bare Si(100), with buckled dimers (p(2×2)), surface Si atom (bonded to 3 Si, and to Nb of the adsorbate; 0.3 Å below the adsorbate-free surface's top heavy atom; one of 2 alike) beside reacted NbCl5 (split into Cl2Nb (on Si) and 3 × Cl (on Si)), coverage 0.85 per nm²; r2SCAN+rVV10 (remark: other products may be lower); length of the shortest silicon–silicon bond 2.34 Å; maximum bond distance r<sub>max</sub>(Si–Si) 2.42 Å; silicon–niobium bond distance to the adsorbate 2.57 Å